{"compound": "PdSn3", "space_group": "Cmce", "method": "r2SCAN meta-GGA", "shear modulus [GPa]": 29.8, "Young's modulus [GPa]": 78.6, "Poisson coefficient": 0.32, "D_calc [g/cm³]": 8.36, "K [GPa]": 71.6, "AU": 0.28}